According to r²SCAN+rVV10, CaBe₂P₂ (P3̄m1, no. 164) has a frequency of the softest optical mode at the Brillouin-zone center of 154 cm-1 and a maximum zone-center phonon frequency with LO-TO splitting of 570 cm-1.
At the DFT-r2SCAN level, Mg2Ir3Zn (P63/mmc) (remark: the magnetic order is undecided) shows a largest atomic magnetic moment of 0.30 Bohr magnetons, a magnetization of 0.00 T, an absolute spin polarisation at the Fermi level of 0.0 % and a magnetic energy difference ΔE = E_other − EFM (lowest-energy other order) of -2 meV per magnetic atom.
According to DFT-HSE06, Sr₃Ga₂Se₆ (C2/c, no. 15) has a calculated minimum direct energy gap of 3.14 eV.
According to DFT-r2SCAN, LiSrPt (Pnma) has a fraction of incident solar radiation absorbed by a flat surface of 51 %, a plasmonic figure of merit −ε′/ε″ at 633 nm of 0.00, a reflectance (633 nm) of 32 %, a visible light transmittance of a film 10 nm thick of 40 %, a variation of reflectance R with polarisation at 633 nm of 10 points and an avg. imaginary dielectric constant from band-to-band transitions (800–2500 nm) of 20.0.
At the DFT-HSE06 level, SrCu₂O₂ (I4₁/amd, no. 141) shows a calculated Eg of 3.1 eV. In experiments on SrCu2O2 (I41/amd), the band gap is 3.2 eV (p-type).
At the anisotropic Eliashberg theory in PBEsol level, LiHg₂ (P6/mmm, no. 191) shows a superconducting transition temperature from anisotropic Eliashberg theory of 2.9 K.
According to DFT-r2SCAN, K₃Au₃P₂ (R3̄m, no. 166) has a D_calc of 5.95 g/cm^3, a signed distance to the hull of all other phases (positive above) of -42 meV per atom and a cohesive energy per atom of 3.03 eV atom⁻¹.
According to DD-r²SCANH with spin-orbit coupling, CsBa₂LuS₄ (Cmmm, no. 65) has a smallest vertical gap relative to the band gap Eg, both from DD-r2SCANH of 0.00 eV.
At the AMSET in r²SCAN with spin-orbit coupling level, ordered Cd₀.₅Zn₀.₅Te (I4̄2d, no. 122) shows a Seebeck coefficient calculated with AMSET at 300 K and an electron concentration of 10¹⁹ cm⁻³ of -77 uV/K.
According to r²SCAN+rVV10, potassium trifluorostannate(II) (Pnma, no. 62) has a D_calc of 3.99 g/cm^3, a signed distance to the hull of all other phases (positive above) of 18 meV per atom and a cohesive energy per atom of 4.14 eV atom⁻¹.
According to G0W0 with spin-orbit coupling, thallium(I) fluoride (P4/nmm, no. 129) has a calculated Eg of 4.5 eV.
According to a learned potential, quasi-harmonic to first order, on a structure that the potential relaxed and DFT didn't, TbRh₂P₂ (P4/nmm, no. 129) has an αL (directional avg., 300 K, ML potential) of 8.9 ×10⁻⁶ K⁻¹, a linear thermal expansivity α averaged over 300–1000 K with a machine-learned force field of 9.5 ×10⁻⁶ K⁻¹, a Grüneisen parameter γ at 300 K (MLIP) of 1.97, a constant-volume temperature derivative of pressure at 300 K from a machine-learned force field of 4.69 MPa/K, an axial thermal expansivity along a at T = 300 K using a machine-learned force field of 11.1 ×10⁻⁶ K⁻¹ and a linear thermal expansion coefficient along the b axis at 300 K from a machine-learned potential of 11.1 ×10⁻⁶ K⁻¹.